Simulation summary

Calculations on B trapped at a vacancy in Ir (Fm-3m, no. 225) (B coordinated by 5 Ir, vacancy formation energy included, relative to α-rhombohedral boron) with RPBE on rescaled r2SCAN geometries (remark: not checked against measurements) yield a solution energy (without zero-point energy) of 1.32 eV.
Calculations on NCCN* → CCN* + N* on Rh(211) with harmonic transition-state theory on RPBE//rev-vdW-DF2 yield a log10 of the forward rate constant in s⁻¹ (200 °C) of 7.8, a log10 of the forward rate constant in s⁻¹ (300 °C) of 8.9, a log10 of the forward rate constant in s⁻¹ (400 °C) of 9.6 and a log10 of the backward rate constant in s⁻¹ (300 °C, per site at unit coverages) of 1.8.